With PET-MAD-S 1.6 (machine-learned potential), we obtain for Cd2Zn3O5 (Cm) (-2.4% uniaxial strain along [100]) a cell volume per atom of 13 Å³ per atom.
Calculations on AlB₂P₂As (I4̄m2, no. 119) (+3% (100) biaxial strain) with DFT (r2SCAN) yield a frequency of the lowest Γ-point optical mode (negative values denote imaginary frequencies) of 161.2 1/cm, an average lattice thermal conductivity at room temperature of 91.36 W/(m·K), a κL perpendicular to c at room temperature of 109.2 W/(m·K) and an average κL at room temperature (isotopically pure) of 93.19 W/(m·K).